{"compound": "GaAlIn2O6", "space_group": "R3", "system": "at 3 GPa", "method": "GGA-PBEsol", "ΔV/V [%]": -1.652}
{"compound": "HfSnS4", "space_group": "P-4m2", "system": "at 6 GPa", "method": "GGA-PBEsol", "ΔV/V [%]": -6.294}
{"compound": "WNbS2Se2", "space_group": "P-6m2", "system": "at 0.5 GPa", "method": "PBE+D3(BJ)", "ΔV/V [%]": -0.956}
{"compound": "hcp technetium", "space_group": "P63/mmc", "system": "at 10 GPa", "method": "GGA-PBEsol", "ΔV/V [%]": -2.808}
{"compound": "TaSbO5", "space_group": "I4mm", "system": "at 5 GPa", "method": "GGA-PBE", "ΔV/V [%]": -4.076}
{"compound": "GaB3As2Sb2", "space_group": "P3m1", "system": "at 4 GPa", "method": "GGA-PBEsol", "ΔV/V [%]": -3.722}
{"compound": "V4CN3", "space_group": "P3m1", "system": "at 3 GPa", "method": "r²SCAN", "ΔV/V [%]": -1.319}
{"compound": "MgBaSe2", "space_group": "R-3m", "system": "at 6 GPa", "method": "GGA-PBE", "ΔV/V [%]": -10.07}
{"compound": "hcp cadmium", "space_group": "P63/mmc", "system": "at 4 GPa", "method": "GGA-PBEsol", "ΔV/V [%]": -5.595}
{"compound": "boron subphosphide (B6P)", "space_group": "R-3m", "system": "at 3 GPa", "method": "GGA-PBE", "ΔV/V [%]": -1.464}
{"compound": "MnAuC2O6", "space_group": "R-3", "system": "at 5 GPa", "method": "DFT-LDA", "ΔV/V [%]": -4.483}
{"compound": "Sb2STe2", "space_group": "R3m", "system": "at 3 GPa", "method": "PBE+D3(BJ)", "ΔV/V [%]": -5.621}